With r2SCAN+rVV10, we obtain for a single Cr adatom on Si(100)-(2×1), with one Cl on each dimer atom (remark: this method missed its lab check on metal adatoms; one such structure, met by chance) a ΔE<sub>ads</sub> relative to the free atom, after incorporation into or rearrangement of the surface of -2.265 eV.
Calculations on a single Ti adatom at a close-packed step of Ag(100) with r2SCAN+rVV10 (remark: this method missed its lab check on metal adatoms; one such structure, met by chance) yield a ΔE<sub>ads</sub> relative to the free atom, after incorporation into or rearrangement of the surface of -3.509 eV.